Computed values

r2SCAN+rVV10 run on bare Ru(0001), reaction RuCpEt(CO)2 → Ru(C5H5)Et(CO)* + CO* (RuCpEt(CO)2 = dicarbonyl(cyclopentadienyl)(ethyl)ruthenium) at a full inhibitor layer of bis(dimethylamino)dimethylsilane (bound by SiMe2(NMe2)2 → SiC6H17N2* + ½ H2; 1.9 per nm²), 1.57 nm² cell (remark: an unconfirmed saddle; the inhibitors move aside, over an unknown barrier) finished: shorter reacting Ru-C distance at the transition state = 1.89 Å, longer of the two reacting Ru-C distances at the TS = 2.68 Å